BEEF-vdW predicts that Hf3Co2NiSi3 [P3m1, no. 156] (remark: doubtful: it includes the strain energy of another functional's geometry) has a formation energy of -0.39 eV/atom.

rev-vdW-DF2 predicts that MoSSe [Pnnm] has a formation energy of -0.86 eV/atom.